First-principles data

Compound, Symmetry, Case, Theory, Remark, Result
lithium niobite (LiNbO2), -, "Mg incorporated on the Nb sublattice, 1 in 8", mBEEF, doubtful: it includes the strain energy of another functional's geometry, substitutional energy 1.69 eV
CeCu2Si2, I4/mmm, "neutral Cu-on-Ce antisite, 25-atom cell", DFT-r2SCAN, -, average nearest-neighbor outward relaxation at the defect site -0.015 Å; max. displacement of host atoms 0.064 Å
ordered LaPt2Ga0.5Al1.5, P-4m2, "neutral H interstitial, 40-atom cell", DFT-PBEsol, -, mean density of states in a window of roughly ±0.4 eV centred on EF 0.665 states/eV per atom
ordered Ga0.5Al0.5As0.5Sb0.5, P3m1, "Ge incorporated on the Sb sublattice (next to 4 Ga), 1 in 9", DFT-PBEsol, -, theoretical energy gap between occupied and unoccupied states 0.000 eV
PdNi4In, F-43m, "Al incorporated on the In sublattice, 1 in 4", DFT-PBEsol, -, substitutional energy -0.65 eV
W3SnS4Se4, Pm, -, HSEsol, -, mean density of states in a window of roughly ±0.4 eV centred on EF 0.154 states/eV per atom
Na2PbMnCl6, R3, "S incorporated on the Cl sublattice (site 1 of 2), 1 in 24", r2SCAN+rVV10, -, net spin magnetization integrated over the cell 19 μ_B; highest spin moment of any atom 4.560 μ_B
Pt4Sn, Imma, -, PET-MAD-S 1.6 (machine-learned potential), -, formation energy per atom -0.25 eV per atom
LaCoPdSb2, Cmme, "Ni substituting for Co, 1 in 6", DFT-PBEsol, -, substitutional energy -0.28 eV
ordered Ge1.5Si15.5Ga, Cm, close pair, DFT-r2SCAN, -, closest separation of the Ga atom pair 2.452 Å
Co2HfSi2, I4/mmm, "Fe incorporated on the Si sublattice, 1 in 10", DFT-PBEsol, -, substitutional energy 2.25 eV
Ba4OBr6, P6_3mc, "Sr incorporated on the Ba sublattice (10-fold site), 1 in 16", DFT-r2SCAN, -, substitutional energy 0.36 eV